DFT results

When the (11-20) surface of zinc aluminum carbide ZnAl3C3 (R3m) (5.1 Å slab) is calculated with r²SCAN, the work function is 4.20 eV.
When the (0001) surface of intermetallic LiAg2 (P-3m1) (13.7 Å slab) is calculated with PBEsol, the density of states within about 0.2 eV of the Fermi level is 0.295 states/eV per atom.
When the (10-10) surface of alpha-sodium disulfide (P-62m) (17.7 Å slab) is calculated with PBEsol, the electron affinity is 3.50 eV.
We ran PBE on a P-for-O substitution (2-fold site) in aluminum oxide (Pnnm) (16.7% P substitution) and found that its lattice constant a is 4.707 Å, its lattice constant b is 10.62 Å, its lattice constant c is 2.986 Å, its mean distance from the doped site to its 2 nearest neighbours is 2.297 Å and its change in volume per atom is 7.998 %.
We ran PW91 on the (010) surface of GaAl3PSb3 (Cm) (4.2 Å film) and found that its ionization potential is 5.07 eV.
We ran PBE on LiBaB3S6 (Cc) and found that its hole mass (harmonic mean over directions) is 1.836 m_e.
We ran r²SCAN on a neutral Pt vacancy defect (site 2 of 3) in palladium platinum germanide PdPtGe (P1) (cell size N_atoms = 27) and found that its density of states within about 0.4 eV of the Fermi level is 0.241 states/eV per atom.
When a neutral Ge vacancy defect in MgZnGeO4 (Imma) (cell size N_atoms = 28) is calculated with RPBE, the net spin moment of the cell is 4 μB and the largest spin moment on one atom is 0.496 μB.
We ran PW91 on the (010) surface of titanium monosilicide (Cmmm) (16.5 Å slab) (remark: doubtful: it includes the strain energy of another functional's geometry) and found that its surface energy is 1.07 J/m².
When a 2D form of In2SeS (R3m) (1 ML) is calculated with HSE06@PBE (remark: doubtful), the electron affinity is 4.33 eV.
We ran PBEsol on a neutral O vacancy (site 1 of 5) in K2TaNbO6 (Pm) (30-atom cell, from the pure elements) and found that its formation energy is 5.77 eV.
When the (110) surface of α-cesium chloride (8.6 Å slab) is calculated with revTPSS, the ionization potential is 5.45 eV. Experimentally, CsCl (Pm-3m) has an ionisation energy of 7.71 eV (photoelectric threshold).